Simulation summary

[DFT-r2SCAN] MgAu2Ga (space group P4/mmm): C33 = 118.4 GPa, C44 = 23.45 GPa, VRH Poisson's ratio = 0.445, longitudinal sound velocity vl (polycrystalline) = 3.144 km s⁻¹, aggregate shear-wave velocity VS = 0.988 km s⁻¹, Debye temperature derived from elastic moduli = 130.1 K
[DFT-PBEsol] InAlO3 (space group P63/mmc): C33 = 318.1 GPa, C44 = 115.0 GPa, VRH Poisson's ratio = 0.299, longitudinal sound velocity vl (polycrystalline) = 7.434 km s⁻¹, aggregate shear-wave velocity VS = 3.978 km s⁻¹, Debye temperature derived from elastic moduli = 596.0 K
[DFT-PBEsol] Zr5Co4Cu (space group P4/mmm): C33 = 221.2 GPa, C44 = 33.91 GPa, VRH Poisson's ratio = 0.389, longitudinal sound velocity vl (polycrystalline) = 5.111 km s⁻¹, aggregate shear-wave velocity VS = 2.179 km s⁻¹, Debye temperature derived from elastic moduli = 293.0 K
[DFT (LDA)] CdPbAs2 (space group P-4m2): C33 = 69.04 GPa, C44 = 27.34 GPa, VRH Poisson's ratio = 0.342, longitudinal sound velocity vl (polycrystalline) = 3.428 km s⁻¹, aggregate shear-wave velocity VS = 1.679 km s⁻¹, Debye temperature derived from elastic moduli = 184.1 K
[DFT-PBEsol] ScHf3Zr2 (space group P-62m): C33 = 181.6 GPa, C44 = 48.17 GPa, direction-averaged ωp = 3.215 eV, unscreened plasma energy in the basal plane = 3.389 eV, c-axis unscreened plasma energy = 2.837 eV, mean ρ0 × λ over crystal directions = 19.20 10⁻¹⁶ Ω m²
[DFT-PBEsol] CaMgPd2Al2 (space group P-3m1): C33 = 56.65 GPa, C44 = 29.60 GPa, direction-averaged ωp = 6.251 eV, unscreened plasma energy in the basal plane = 6.763 eV, c-axis unscreened plasma energy = 5.073 eV, mean ρ0 × λ over crystal directions = 10.44 10⁻¹⁶ Ω m²
[DFT-PBEsol] CuNiSn (space group P4/nmm): C33 = 232.0 GPa, C44 = 32.30 GPa, direction-averaged ωp = 6.406 eV, unscreened plasma energy in the basal plane = 6.098 eV, c-axis unscreened plasma energy = 6.983 eV, mean ρ0 × λ over crystal directions = 8.396 10⁻¹⁶ Ω m²
[DFT (LDA)] BiSb3Te4I4 (space group P3m1): C33 = 34.89 GPa, C44 = 15.77 GPa, Γ-point frequency of the computational cell's topmost phonon branch = 176.0 cm-1, ΔH_mix relative to BiTeI (P3m1) and SbTeI (P3m1) = 0.044 meV atom⁻¹, VRH Poisson's ratio = 0.258